[HSE06] Ga vacancy with added 3 H near the interface of pseudomorphic Al0.25Ga0.75N on GaN(0001), 4.2 Å into the Al0.25Ga0.75N from interface 1, the Ga face, (0001), of GaN against Al0.25Ga0.75N (remark: one site in one model; this method missed its lab check): isotropic 14N hyperfine splitting constant of the atom bearing the most spin density, in the +1 charge state = 27.0 MHz
[ωB97M-V/SMD//B3LYP-D4] first Si-N cleavage intermediate (silicon nitride cluster model Si(NH₂)₂(OH)-NHSiH₃, etchant H₃PO₄, aqueous), 2 further explicit waters, etchant at 1 mol/L, associative path; at this point: adduct: Wiberg bond order between the central Si and the leaving N = 0.82, IAO charge on the central Si atom = 1.79 e, IAO partial charge of the leaving nitrogen atom = -1.18 e
[TASK] Ti on Si's site near the interface of SiO2 on Si(001) (model 3), 1.6 Å into the amorphous SiO2 from interface 2, at a site bonded to 4 O (remark: one site in one model; shallow levels aren't counted): thermodynamically stable charge state across the entire band gap of Si = 0.00 e
[HSE06] cubic BAs (space group F-43m), As on B's site next to As on B's site, in its lowest form at each charge (remark: not checked against measurements): minimum principal component of the elastic dipole tensor for q = 0 (positive = expansive) = 21.7 eV, median of the three elastic dipole tensor eigenvalues for the defect with charge 0 (positive when the crystal tends to expand) = 31.3 eV, largest principal value of the elastic dipole tensor in charge state 0 (positive for lattice expansion) = 37.7 eV
[rev-vdW-DF2] BH₃ adsorbed on N(CH₃)₂-precovered Mo(110) with 2.7 N(CH₃)₂ per nm², 1.12 nm² cell: sum of net atomic Bader charges over the adsorbate = -0.76 e, adsorption-induced work function shift Δφ = -0.02 eV, largest harmonic frequency of the adsorbed species = 2065 cm^-1
[r²SCAN+rVV10] amorphous ZnSnO3, reaction Zn-O + H2O → Zn-OH + H-O of one molecule with one Zn-O bond, at one 1.98 Å bond picked for a low product, with the attacked Zn bonded to 5 O, and the leaving O to 2 Zn and 2 Sn at angles of 94°, 102° and 108° to the bond, with the molecule beside it, before it reacts (remark: a learned potential made the glass): d(Zn–O) between the attacked and leaving atoms = 2.04 Å, r(Zn_attacked–O_molecule) = 2.76 Å, distance d(O–H) between the molecule's O and the H being transferred = 0.99 Å, leaving O–transferred H separation = 3.36 Å
[r²SCAN+rVV10] a 6-atom Co cluster on α-cristobalite SiO2(101) with 4.9 Si-H per nm², lowest form found, unreacted with the surface (remark: this method missed its lab check; rests on an intact structure that is metastable against reacting with the surface): energy gain per atom on clustering of isolated adatoms (positive if clustering is favourable) = 2.22 eV, E_b/n relative to isolated gas-phase atoms (positive = bound) = 2.65 eV, E_frag (4 + 2 atoms, fragments adsorbed) = 3.21 eV, E_frag (3 + 3 atoms, fragments adsorbed) = 3.66 eV
[r2SCAN] ZnO, N–S complex (N(O)–S(O)), in its lowest form at each charge (remark: not checked against measurements): defect relaxation volume for q = 0 = 12.1 Å3, strain derivative of the formation energy in charge state 0 under tensile biaxial strain in the (001) plane = -127 meV/%, lowest slope of formation energy vs. tensile strain among defect orientations, uniaxial stress along [100], charge 0 = -42 meV/%, highest slope of formation energy vs. tensile strain among defect orientations, uniaxial stress along [100], charge 0 = -29 meV/%
[harmonic transition-state theory on rev-vdW-DF2] COH(ads) → CO(ads) + H(ads) on the Rh(100) surface (remark: this method missed its lab check on barriers): log10(k_1/s⁻¹), forward step, T = 200 °C = 3.9, log10(k_1/s⁻¹), forward step, T = 300 °C = 5.4, log10(k_1/s⁻¹), forward step, T = 400 °C = 6.4, log10 of the site-normalized backward rate constant in s⁻¹ at unit coverages, 300 °C = -1.0
[HSE06 on r²SCAN geometries] amorphous 1:2:1 indium-gallium-zinc oxide, O atom (bonded to 2 Ga and 2 Zn; 3.27 Å from the defect) at an O vacancy (charge 0; the missing O was bonded to 2 Ga and 1 Zn; nearest metals Ga at 1.6 Å, Ga at 1.9 Å, Zn at 2.6 Å, Ga at 3.0 Å and Ga at 3.1 Å) (remark: such values missed their lab check; a learned potential made the glass): ¹⁷O quadrupole coupling constant (C_Q) = -3.05 MHz
[RPBE on rescaled r²SCAN geometries] MoSi2 (space group I4/mmm), cleavage through a sheet of Sn on Si sites in the (001) plane, C11b structure, 2.44 Sn per nm² or 1 per 4 primitive cells of the plane, neutral cell, cut between atomic planes 1.33 Å apart, with Si outermost on both sides (remark: not checked against measurements): rigid ΔW_sep per Sn atom (doped minus pure crystal) = -1.56 eV, peak cohesive stress in unrelaxed cleavage, approximated by the stress at r2SCAN's peak-stress opening = 27.9 GPa, relative change in cohesive strength vs. the pure crystal (estimated at the r2SCAN peak-stress separation) = -13.4 %
[r2SCAN] TaC (space group Fm3̄m, no. 225), Pd diffusion by exchange with a vacancy, on C's site, paired with a vacancy of C: QTAIM charge of Pd in the ground-state configuration = -1.16 e, magnetic moment of Pd in the lowest-energy state = 0 Bohr magnetons, ground-state relaxation volume = 12.1 Å3, d_min(Pd-Ta) in the lowest-energy configuration = 2.47 Å, d_min(Pd-C) in the lowest-energy configuration = 3.16 Å
[r2SCAN] Co substituting for Cu at the coincidence interface of Al-terminated θ-CuAl₂(001) with N-terminated WC-type TaN(0001), one solute atom per 1.08 nm², matched at 3:15 surface cells, rotated by 15°, TaN strained by 0.1% and -3.7% (remark: this method missed its lab check; an idealized interface, with no sites tried inside the TaN; the fracture surfaces are metastable; the conductor would break within itself first): free-surface minus interface segregation energy per solute atom (Rice-Wang, negative = embrittling), with the solute on the CuAl₂ fracture surface = -0.31 eV, ΔW_sep/A, solute on the CuAl₂ fracture surface = -0.05 J/m²
[RPBE//rev-vdW-DF2] reaction ZrF₄* + SiI₃* → ZrF₃* + SiFI₃* on Si-terminated ZrSi₂(021) (axes c < a < b) (remark: this method puts whole depositions too far uphill): reaction energy for separately adsorbed reactants and products = 0.26 eV
[optB88-vdW//rev-vdW-DF2] reaction Ni(CH2CHCH2)(Cp)* → Ni(cyclo[CCHCHCHCH])(CH2CHCH2)* + H* on Al/Ni-terminated NiAl(110) precovered with 4.3 C2H5 per nm², 0.94 nm² cell (remark: the same calculation in rev-vdW-DF2 missed its lab check on clean surfaces' barriers; the layer rearranges into a higher form than its reference, and a lower one may exist): activation barrier relative to the adsorbed reactant = 1.31 eV, transition-state level on the energy profile, with the gas-phase reactant as zero = 0.87 eV, transition-state energy relative to that on the clean surface, both referenced to the gas phase = 0.67 eV
[r²SCAN+rVV10] a (001) superlattice of rock-salt MgO and BeO, 2 and 1 cation planes in turn, stress-free, space group Cm (remark: not checked against measurements; the rock-salt cell is probably only metastable; functionals give different forms of the rock-salt cell): fraction of O character at the top of the valence band = 0.96, oxygen character of the conduction-band-edge states = 0.52, magnesium character of the conduction-band-edge states = 0.27, beryllium character of the conduction-band-edge states = 0.21
[r²SCAN on HSE06 geometries] Ge, P–vacancy pair (P(Ge)–V(Ge)), at the measured lattice, charge -2, spin 1/2, about Cs symmetry, nucleus: Ge with 4 Ge at 2.45 to 2.46 Å, 4.32 Å from the atom with the most spin, mean of 2 alike (remark: probably depends on the cell's size; sensitive to the k-mesh): N↑ − N↓ in the atom's Voronoi cell = 0.017 electrons
[r2SCAN] amorphous 5:1:6 indium-gallium-zinc oxide, O atom (bonded to 2 In and 2 Zn at 1.97 to 2.22 Å), defect-free, quenched sample 5 (remark: such values missed their lab check; a learned potential made the glass): ¹⁷O quadrupole coupling constant (C_Q) = 2.99 MHz, electric field gradient asymmetry parameter = 0.73
[r²SCAN+rVV10] Al-doped polar orthorhombic Hf₀.₅Zr₀.₅O₂ (Pca2₁) with Al on 6.25% of cation sites and charge-compensating vacancies on 1.56% of O sites, clamped to the polar phase's (001) plane at +1% biaxial strain, in its own lowest orientation, one quasi-random Hf15Zr15Al2O63 cell: average QTAIM atomic charge of Al = 2.59 e, average QTAIM atomic charge of Hf = 2.73 e, average QTAIM atomic charge of Zr = 2.69 e, average QTAIM atomic charge of O = -1.37 e
[HISS + one-dimensional multiphonon theory with HSE06 coupling] α-CaF₂, La on the Ca site, net spin 1 μB at charge 0 and 0 μB at charge -1, in a metastable form at charge 0 (remark: a lower electronic state was found; near or past the s-wave limit, so it only shows fast capture; such values missed their lab check badly, and real capture can be far faster): electron capture cross-section σ_n at 300 K via direct multiphonon emission, defect charge q = 0 before capture = 8.6e-14 cm²
[ωB97X-D3(BJ)] gaseous W(CO)4(thf)⁻, doublet, anion of: tetracarbonyl(tetrahydrofuran)tungsten: zero-point energy = 4.131 eV
[r²SCAN+rVV10] (001)-oriented polar orthorhombic Hf₀.₅Zr₀.₅O₂ (space group Pca2_1) between short-circuited (110)-oriented molybdenum electrodes, 8 cation planes thick, ordered alloy, bcc Mo strained to fit the film, abrupt single-domain model, polarization counted from cubic fluorite, with 1/6 O removed for each outermost cation at its top interface, polarized toward the top interface (remark: not checked against measurements): electron barrier shift ΔΦ_e at the upper interface (nonstoichiometric minus stoichiometric) = 0.13 eV
[PBEsol ΔSCF on r²SCAN geometries] 4H-SiC (space group P63mc), O on C's site next to Si on C's site, 4H polytype, charge 0, on the C site with 4 Si at 1.89 Å, atom: C with 4 Si at 1.91 to 1.92 Å, 3.1 Å from the defect (remark: such values missed their lab check): C 1s core-level shift relative to the same site in the perfect crystal = 0.33 eV, C 1s core-level binding energy shift relative to the average over C sites in the perfect crystal = 0.30 eV
[PBEsol on HSE06 geometries] ferroelectric orthorhombic HfO₂, C–Mg complex (C(O)–Mg(Hf)), charge +1, spin 1/2, on the O site with 3 Hf at a mean 2.10 Å, about C1 symmetry, nucleus: Hf with 7 O at 2.10 to 2.29 Å, 2.99 Å from the atom with the most spin (remark: the electron may be partly the host's own): N↑ − N↓ in the atom's Voronoi cell = 0.013 electrons